First-principles data

ZnMgO₂ (P3m1), substitutional nitrogen on the oxygen site (N_O) (site 1 of 8), 12.5% N
functional: PBE
remark: doubtful
net spin magnetization integrated over the cell: 0.177 Bohr magnetons
maximum local spin moment: 0.086 Bohr magnetons

kyanite (Al2SiO5) (P-1), neutral Si vacancy (site 2 of 2), 32-atom cell
functional: LDA
net spin magnetization integrated over the cell: 4 Bohr magnetons
maximum local spin moment: 0.547 Bohr magnetons

ilmenite-type TaLiO₃, neutral vacant tantalum site (Va_Ta), 40-atom cell
functional: PBE
remark: doubtful: the moment doesn't fit the electron count, so bands are partly filled on this k-mesh
net spin magnetization integrated over the cell: 1.928 Bohr magnetons
maximum local spin moment: 0.442 Bohr magnetons

TiSiC2 (P3m1), Fe substituting for Si (site 4 of 4), 1 in 12
functional: LDA
net spin magnetization integrated over the cell: 4 Bohr magnetons
maximum local spin moment: 2.844 Bohr magnetons

tetragonal TiPbO₃ (P4mm), substitutional niobium on the titanium site (Nb_Ti), under +2% of biaxial strain in the (001) plane, 1 in 8
functional: r2SCAN
remark: doubtful
net spin magnetization integrated over the cell: 0.056 Bohr magnetons
maximum local spin moment: 0.005 Bohr magnetons

Mn₂SmSi₂ (I4/mmm), substitutional molybdenum on the manganese site (Mo_Mn), under -3% of biaxial strain in the (001) plane (on the ordered crystal's own axes), 10% Mo
functional: PBEsol
net spin magnetization integrated over the cell: 42.2 Bohr magnetons
maximum local spin moment: 5.348 Bohr magnetons

SnSiC₂ (P3m1), substitutional phosphorus on the silicon site (P_Si) (site 1 of 2), 1 in 8
functional: PBEsol
remark: doubtful
net spin magnetization integrated over the cell: 0.104 Bohr magnetons
maximum local spin moment: 0.006 Bohr magnetons

Ga₄In₂PAs₅ (Pmm2), neutral vacant arsenic site (Va_As) (site 1 of 3), 24-atom cell
functional: PBE+D3(BJ)
remark: doubtful
net spin magnetization integrated over the cell: 0.415 Bohr magnetons
maximum local spin moment: 0.092 Bohr magnetons

delafossite RhCuO₂ (R3̄m), substitutional manganese on the rhodium site (Mn_Rh), 1 in 7
functional: LDA+U
remark: doubtful
net spin magnetization integrated over the cell: 4 Bohr magnetons

beta-Y₂Si₂O₇, substitutional gallium on the silicon site (Ga_Si), 16.7% Ga
functional: PBE
net spin magnetization integrated over the cell: 1 Bohr magnetons
maximum local spin moment: 0.296 Bohr magnetons

WMoTe4 (P-3m1), Bi substituting for Mo, 25% Bi
functional: HSE06
remark: doubtful
net spin magnetization integrated over the cell: 0.500 Bohr magnetons
maximum local spin moment: 0.120 Bohr magnetons

InScN₂ (Pmmn), neutral vacant nitrogen site (Va_N) (next to 4 In and 2 Sc), 32-atom cell
functional: r2SCAN
remark: doubtful
net spin magnetization integrated over the cell: 0.185 Bohr magnetons
maximum local spin moment: 0.019 Bohr magnetons

Cu₂Na₂TeO₆ (C2/m), substitutional vanadium on the tellurium site, 1 in 4
functional: PBEsol
net spin magnetization integrated over the cell: 1 Bohr magnetons
maximum local spin moment: 0.541 Bohr magnetons

Cr₂ZnO₄ (I4₁/amd), substitutional nitrogen on the oxygen site (N_O), 1 in 16
functional: PBE
net spin magnetization integrated over the cell: 1 Bohr magnetons
maximum local spin moment: 2.345 Bohr magnetons

Zn₄MgO₅ (R3m), neutral vacant zinc site (Va_Zn) (site 4 of 4), 30-atom cell
functional: PBEsol+D3(BJ)
net spin magnetization integrated over the cell: 1.933 Bohr magnetons
maximum local spin moment: 0.388 Bohr magnetons

Mg2CdZnO4 (P4/mmm), neutral F interstitial, 32-atom cell
functional: PBEsol
remark: doubtful
net spin magnetization integrated over the cell: 0.297 Bohr magnetons
maximum local spin moment: 0.105 Bohr magnetons

ZrHfSi₂O₈ (I4̄), substitutional chlorine on the oxygen site (Cl_O) (site 1 of 2), 1 in 16
functional: PBEsol
net spin magnetization integrated over the cell: 1 Bohr magnetons
maximum local spin moment: 0.489 Bohr magnetons

Al₁₂P₉Sb₂As (Cm), neutral vacant phosphorus site (Va_P) (site 4 of 6), 24-atom cell
functional: MS2
remark: doubtful: the moment doesn't fit the electron count, so bands are partly filled on this k-mesh
net spin magnetization integrated over the cell: 0.889 Bohr magnetons
maximum local spin moment: 0.113 Bohr magnetons

SnZnN₂ (R3m), neutral zinc on the tin site (Zn_Sn), 28-atom cell
functional: LDA
remark: doubtful
net spin magnetization integrated over the cell: 0.000 Bohr magnetons

SbSeBr (Pnma), neutral Se-on-Br antisite, 24-atom cell
functional: PBE+D3(BJ)
remark: doubtful: the moment doesn't fit the electron count, so bands are partly filled on this k-mesh
net spin magnetization integrated over the cell: 0.787 Bohr magnetons
maximum local spin moment: 0.196 Bohr magnetons

In2AlAs2Sb (P3m1), Si substituting for Sb, under -1.6% of biaxial strain in the (0001) plane (on the ordered crystal's own axes), 1 in 4
functional: r2SCAN
remark: doubtful: the moment doesn't fit the electron count, so bands are partly filled on this k-mesh
net spin magnetization integrated over the cell: 0.556 Bohr magnetons
maximum local spin moment: 0.056 Bohr magnetons

SiS₂ (P2₁/c), substitutional boron on the silicon site (B_Si), 1 in 12
functional: vdW-DF-cx
net spin magnetization integrated over the cell: 1 Bohr magnetons
maximum local spin moment: 0.270 Bohr magnetons

V₂MgO₆ (C2/m), neutral vacant oxygen site (Va_O) (2-fold site), 27-atom cell
functional: LDA+U
net spin magnetization integrated over the cell: 2 Bohr magnetons
maximum local spin moment: 1.670 Bohr magnetons

Al₃Ga₃PAs₅ (P3m1), substitutional tin on the arsenic site (Sn_As) (site 5 of 5), 20% Sn
functional: SCAN
remark: doubtful
net spin magnetization integrated over the cell: 0.305 Bohr magnetons
maximum local spin moment: 0.071 Bohr magnetons